First-principles data

r2SCAN meta-GGA gives Y$_4$Sn$_3$ (I$\bar{4}$3d, cubic) an interband ε2 (0.5 eV) of 18, an interband ε2 (0.75 eV) of 24, an interband ε2 (1 eV) of 37, an interband ε2 (1.25 eV) of 31, an interband ε2 (1.5 eV) of 19 and an interband ε2 (2 eV) of 17.

r2SCAN meta-GGA predicts that LaRh2AsP (P4/nmm) has a magnetic moment of 0.1 μB/atom.